Computed values

| Formula | Space group | System | Functional | Computed band gap [eV] | experiment |
|---|---|---|---|---|---|
| Hg2Cd3O4(OH)Cl | C2/m | - | G0W0 with spin-orbit coupling | 2.7 | - |
| Cs2Rb2BaSrTh2O8 | C2/m | - | HSE | 3.9 | - |
| Cu3SCl | P3m1, trigonal | no spin | r2SCAN+rVV10 | 1.4 | - |
| Na2LiSi2B6 | P-3m1, trigonal | - | HSE | 1.9 | - |
| ordered Li3Sr0.5Ca1.5PN4 | P2_1/c, monoclinic | - | HSEsol | 2.7 | - |
| Gd4Ti3O12 | P2_1/c, monoclinic | - | HSE | 4.2 | - |
| Gd3IrTe2 | I4/mmm, tetragonal | - | r2SCAN+rVV10 | 0.0 | - |
| TiNi2Pt | P4/mmm | - | r²SCAN | 0.0 | - |
| ordered Ba0.25Sr0.75O | Pm-3m, cubic | - | HSE | 3.9 | - |
| Ba2Ge3SiO10 | P21 | - | HSE | 5.4 | - |
| Cu2MgIn2S5 | Cm, monoclinic | - | HSE | 1.3 | - |
| YAgS4 | P4/nbm, tetragonal | - | HSE | 1.6 | - |
| Ce3Ni3Sb4 | I-43d, cubic | - | HSE | 0.9 | - |
| GdAg4Ir3(SO4)8 | C2/m, monoclinic | - | HSE | 3.5 | - |
| GdAg7V8F48 | C2/m, monoclinic | - | r²SCAN | 0.0 | - |
| K2PbCdSe4 | I-42m, tetragonal | - | HSE | 1.7 | - |
| CeTh3O8 | Pmmm, orthorhombic | - | HSE | 3.4 | - |
| Mg3Si2Te6 | P-31c | - | r²SCAN | 1.8 | - |
| ordered Sc2In0.5Ga0.5 | P-6m2, hexagonal | - | r²SCAN | 0.0 | - |
| Cs4TeO5 | I4, tetragonal | - | HSE | 3.5 | - |
| K2Zn21Se22 | P-4m2, tetragonal | - | HSE | 2.3 | - |
| NbO2 | P21/c | - | G0W0 with spin-orbit coupling | 0.9 | NbO2 (I41/a): band gap = 0.88 eV |
| TiSi6(BH4)4F24 | C2, monoclinic | - | HSE | 4.7 | - |
| ordered Hf0.75Zr0.25Ni | Pmm2, orthorhombic | - | r²SCAN | 0.0 | - |
| Ba3PtO4 | C2/m, monoclinic | - | HSEsol | 1.4 | - |
| Mn3TiN4 | P4/mmm, tetragonal | - | r²SCAN | 0.0 | - |
| beryllium chromate (BeCrO4) | P3_121, trigonal | - | HSE | 4.0 | - |
| HfZr2Ni2 | Pnnm, orthorhombic | - | r²SCAN | 0.0 | - |
| MgHf7S12 | C2, monoclinic | no spin | r²SCAN | 0.0 | - |
| MoTeSe | P-3m1, trigonal | - | HSE | 0.9 | - |
| Tl2Mg15Be15S32 | P2, monoclinic | no spin | r2SCANh | 1.4 | - |
| Zn5In4As4Te5 | Imm2, orthorhombic | - | HSE | 1.3 | - |